Calculated properties

r²SCAN run on Cu substituting for Ta in amorphous Ta₄N₅, arithmetic mean over sites (remark: not checked against measurements; a learned potential made the glass; only 1 site gave a value; sites were chosen for an easy hop of the host's atom) finished: barrier to hop into a neighbouring Ta vacancy = 0.45 eV